Calculated properties

[LAK on r2SCAN geometries] a-InGaZnO4 (cooling rate 3 K/ps), O atom (bonded to 4 In and 1 Zn; 2.56 Å from the defect) at an O vacancy holding one H (charge +1; as H on metal; the missing O was bonded to 2 In and 1 Ga; nearest metals Ga at 1.8 Å, In at 2.0 Å, In at 2.4 Å, Zn at 3.2 Å and Zn at 3.3 Å) (remark: such values missed their lab check; a learned potential made the glass): nuclear quadrupole coupling constant C_Q of ¹⁷O = -1.02 MHz
[DFT-r2SCAN] alpha-quartz SiO2, B-for-Si substitution paired with a C-for-O substitution, charge 0, C1 symmetry, atom: the defect's C, with 1 O, 1 B and 1 Si as neighbours: largest eigenvalue of the on-site force-constant matrix (all other atoms held fixed) = 41.5 eV/Å², on-site force constant along the intermediate principal axis (all other atoms fixed) = 36.7 eV/Å², smallest eigenvalue of the on-site force-constant matrix with all other atoms held fixed = 8.19 eV/Å²